Calculated properties

thermal ALD of Mo on Mo(110) using Cp2MoH2 followed by H2O2, doses: 10 Pa for 2 s then 100 Pa for 10 s, with 5 s purges; a mean-field microkinetic model on RPBE//rev-vdW-DF2 (worse than guessing on published processes) (remark: this model missed its lab check; the model has no sink for the precursor's carbon, so any that stays limits growth; saturation is unsure, as dense layers rebuild the surface; self-limited growth, with solid Mo4O11 favoured); net Mo gain per ALD cycle at a substrate temperature of 200 °C 1.4 atoms/nm²
thermal-mode ALD of Mo3Si, step 1 MoF6, step 2 Si3H8, on the Si-terminated Mo3Si(110) growth surface, doses: 10 Pa for 2 s then 100 Pa for 10 s, with 5 s purges; a mean-field microkinetic model on RPBE//rev-vdW-DF2 (worse than guessing on published processes) (remark: this model missed its lab check; some by-products' volatility is assumed; saturation is unsure, as dense layers rebuild the surface; no growth of Mo3Si; that may be false, as this functional puts deposition too far uphill); net Mo gain per ALD cycle at a substrate temperature of 100 °C 0.024 atoms/nm²; net Si gain per ALD cycle at a substrate temperature of 100 °C 0.047 atoms/nm²
thermal ALD of MoSi2 on Si-terminated tetragonal MoSi2(112) from MoBr4, then SiH3Cl, doses: 10 Pa for 2 s then 100 Pa for 10 s, with 5 s purges; a mean-field microkinetic model on optB88-vdW//rev-vdW-DF2 (worse than guessing on published processes) (remark: this model missed its lab check; growth from the precursor alone may be false; some by-products' volatility is assumed; no growth of MoSi2, with solid MoBr2 favoured; that may be false, as this functional puts deposition too far uphill); net Mo gain per ALD cycle at a substrate temperature of 100 °C 0.00 atoms/nm²; net Si gain per ALD cycle at a substrate temperature of 100 °C 0.00 atoms/nm²